DFT results

- uncovered (110) face of molybdenum, surface Mo atom (bonded to 10 Mo, and to N and Hf of the adsorbate; 0.2 Å above the adsorbate-free surface's top heavy atom) beside the adsorbed product of the step Hf(NMe2)4 → Hf(NMe2)3* + NMe2*, adsorbed at a surface density of 0.89 × 10¹⁴ per cm²: PBEsol ΔSCF on r²SCAN+rVV10 geometries (remark: its lab check passed, but had no case like this; the product may have lower forms) binding energy Eb of the molybdenum 3d5/2 level with respect to the Fermi energy after calibration to one experimental line 227.85 eV, ΔEB(Mo 3d5/2) relative to the substrate line -0.05 eV